ωB97M-V//r²SCAN+rVV10 gives the reaction Al* + 3 F* + 2 H2O(g) → Al vacancy + AlF(OH)2(g) + 2 HF(g) at a top Al atom (originally bonded to 6 F) on α-AlF3(01-12) at its sixfold site (1.92 nm² cell) (remark: r2SCAN+rVV10 missed its lab check on which materials etch) an overall reaction energy per removed atom of 6.43 eV.
rev-vdW-DF2//r²SCAN+rVV10 predicts that the reaction Zn* + 2 F* + 2 CF3COOH(g) → Zn vacancy + Zn(CF3COO)2(g) + 2 HF(g) at a top Zn atom (originally bonded to 5 F) on ZnF2 surface with (110) orientation (in-plane supercell area: 1.65 nm2) (remark: r2SCAN+rVV10 missed its lab check on which materials etch) has an overall reaction energy per removed atom of 2.79 eV.
r²SCAN+rVV10 predicts that the reaction Ga* + 3 F* + 2 HI(g) → GaFI2(g) + 2 HF(g) at the added Ga atom (originally bonded to 6 F) on GaF3(01-12) carrying one additional GaF3 formula unit (in-plane supercell area: 2.01 nm2) (remark: this method missed its lab check on which materials etch) has an overall reaction energy per removed atom of 1.79 eV.
rev-vdW-DF2//r²SCAN+rVV10 predicts that the reaction La* + 3 Cl* + 3 CF3COOH(g) → La vacancy + La(CF3COO)3(g) + 3 HCl(g) at a top La atom (originally bonded to 8 Cl) on LaCl3 surface with (10-10) orientation (in-plane supercell area: 1.96 nm2) (remark: r2SCAN+rVV10 missed its lab check on which materials etch) has an overall reaction energy per removed atom of 3.96 eV.
HSE06-D3(BJ)//r²SCAN+rVV10 predicts that the reaction Sn* + 4 F* + DME(g) → Sn vacancy + SnF4(DME)(g) (DME = 1,2-dimethoxyethane) at a top Sn atom (originally bonded to 6 F) on SnF4(001) (1.65 nm² cell) (remark: not checked against measurements) has an overall reaction energy per removed atom of 2.68 eV.
ωB97M-V//r²SCAN+rVV10 predicts that the etch reaction ZrF4(s) + 2 N2H4(g) → ZrF4(N2H4)2(g) of bulk ZrF4 (C2/c) (remark: only r2SCAN+rVV10 has a lab check's verdict) has an overall reaction energy per removed atom of 0.43 eV.
rev-vdW-DF2//r²SCAN+rVV10 predicts that the reaction Hf* + 4 F* + 4 CH4(g) → Hf vacancy + Hf(CH3)4(g) + 4 HF(g) at a top Hf atom (originally bonded to 6 F) on HfF4 surface with (-111) orientation (in-plane supercell area: 1.78 nm2) (remark: r2SCAN+rVV10 missed its lab check on which materials etch) has an overall reaction energy per removed atom of 11.97 eV.
ωB97M-V//r²SCAN+rVV10 gives the reaction Sn* + 4 F* + 2 Hacnac(g) → Sn vacancy + SnF2(acnac)2(g) + 2 HF(g) (acnac = 4-iminopent-2-en-2-olate) at a top Sn atom (originally bonded to 5 O and 1 F) on fluorinated (110) face of rutile-phase SnO2 carrying 9.3 fluorine atoms per square nanometer (in-plane supercell area: 1.29 nm2) (remark: r2SCAN+rVV10 missed its lab check on which materials etch; sensitive to the slab's thickness) an overall reaction energy per removed atom of 4.87 eV.
HSE06-D3(BJ)//r²SCAN+rVV10 gives the reaction Cd* + 2 F* + HBr(g) → Cd vacancy + CdFBr(g) + HF(g) at a top Cd atom (originally bonded to 7 F) on CdF2 surface with (111) orientation (in-plane supercell area: 1.50 nm2) (remark: r2SCAN+rVV10 missed its lab check on which materials etch) an overall reaction energy per removed atom of 3.02 eV.
rev-vdW-DF2//r²SCAN+rVV10 gives the reaction Zr* + 4 F* + 4 HCOOH(g) → Zr vacancy + Zr(HCOO)4(g) + 4 HF(g) at a top Zr atom (originally bonded to 6 F; already out on the surface, 6.4 Å from its lattice site) on m-ZrO2(-111) fluorinated to 18.0 F per nm² (surface: rebuilt, cell area: 1.33 nm²) (remark: r2SCAN+rVV10 missed its lab check on which materials etch; the last uptake includes an O atom's return to its site; the surface has many rebuilt forms, and lower ones may exist; the surface is metastable, as it has a lower form) an overall reaction energy per removed atom of 3.05 eV.